First-principles data

Cu₃Co₄Ni₅ (space group Pmm2, no. 25)
functional: PBEsol
net magnetic moment μ: 0.77 μB per atom

ordered AgZnAl₀.₅Ga₀.₅Se₃ (space group P1, no. 1), -4.5% uniaxial strain along [010]
functional: r²SCAN
directionally averaged hole effective mass (harmonic mean): 0.847 m0
strain energy: 9.415 meV/atom
axial stress under uniaxial loading (tensile positive): -2.645 GPa

C₁₀H₈BrN₃O₂ (space group P2₁/m, no. 11), -2% biaxial strain in the (001) plane
functional: evGW@r2SCAN
calculated bandgap energy: 5.52 eV

Rb3TaTe4 (space group I-43m), +2.4% biaxial strain in the (001) plane
functional: PBEsol
electron effective mass: 0.78 m0

ordered Mg₀.₂Zn₀.₈O (space group Immm, no. 71)
functional: MS0
remark: doubtful: it includes the strain energy of another functional's geometry
formation energy per atom: -1.67 eV per atom

CaMg₂Ag₄ (space group I4/mmm, no. 139)
functional: WC
reflectance R at λ = 589 nm: 80.67 %
refractive index n (λ = 589 nm): 0.949
k at 589 nm: 3.980
refractive index n (λ = 193 nm): 0.832
k at 193 nm: 1.406

Pb₂AlBiO₆ (space group Fm-3m, no. 225)
functional: r2SCAN+rVV10
atomic volume: 12.6 Å³/atom

K₂CdGeSe₄ (space group I-4, no. 82)
functional: r²SCAN
electron effective mass: 0.31 m0

Li₄HgP₂ (space group R-3m, no. 166)
functional: r²SCAN
calculated bandgap energy: 0.81 eV

HfInSe₂ (space group R-3m, no. 166)
functional: SCAN
remark: doubtful: it includes the strain energy of another functional's geometry
formation energy per atom: -1.03 eV per atom

Cu₅Fe (space group Cmmm, no. 65)
functional: HSE06
net magnetic moment μ: 0.58 μB per atom

ordered Ba₀.₅Ca₀.₅Cu₂O₃ (space group P2₁/m, no. 11)
functional: BEEF-vdW
formation energy per atom: -1.38 eV per atom

Co₃RuAg₆Cu₆ (space group Pm, no. 6), +0.5% uniaxial strain along [100]
functional: r²SCAN
remark: doubtful
atomic volume: 13.9 Å³/atom

VMnAl₂ (space group P4/mmm, no. 123), +1.5% biaxial strain in the (001) plane
functional: HISS
mean density of states in a window of roughly ±0.2 eV centred on EF: 0.404 states/eV per atom
near-EF spin polarization: -62.57 %
highest spin magnetic moment among all atomic sites: 3.447 μB

CrMo2Si2C5 (space group P3m1)
functional: r²SCAN
reflectance R at λ = 589 nm: 45.91 %
refractive index n (λ = 589 nm): 2.757
k at 589 nm: 2.505
refractive index n (λ = 193 nm): 1.783
k at 193 nm: 1.813

Hf5AlRh4 (space group P4/mmm), at 6 GPa
functional: PBEsol
calculated bandgap energy: 0.00 eV

Ba₂CuO₂Cl₂ (space group I4/mmm, no. 139)
functional: MACE-MPA-0 (machine-learned potential)
remark: without LO-TO splitting
maximum zone-center phonon frequency (no LO-TO splitting): 349 1/cm

ErZrCo2 (space group Amm2)
functional: HSE06
calculated bandgap energy: 0.00 eV

AgIn3As2Te2 (space group P-4m2), +1.5% shear strain between [001] and [100]
functional: HSE06
remark: doubtful: the gap is so narrow that the bands may be crossed or inverted
calculated lowest direct bandgap: 0.096 eV

Ti₂SiCrC₄ (space group P3m1, no. 156)
functional: TPSS
remark: doubtful: the run may have ended in a false, metastable or unconverged electronic or spin state
net magnetic moment μ: 0.00 μB per atom

Ti₂CrPt₉ (space group P4/mmm, no. 123), -3% biaxial strain in the (110) plane
functional: MACE-MPA-0 (machine-learned potential)
atomic volume: 14.9 Å³/atom

NiCo2Al3 (space group I4/mmm)
functional: LDA
net magnetic moment μ: 0.00 μB per atom

NbRh2Al5 (space group Cm)
functional: r²SCAN
mean density of states in a window of roughly ±0.2 eV centred on EF: 0.303 states/eV per atom

TiSnPt2S8 (space group C2/m), +1.6% uniaxial strain along [001]
functional: r²SCAN
maximum distance from Pt to its first-shell neighbors: 2.410 Å
average strain perpendicular to the loading direction: -0.354 %